- rhombohedral P2 Pd15 (R-3): DFT (r2SCAN) mean imaginary dielectric constant ε₂ due to interband transitions at wavelengths of 800 to 2500 nm 47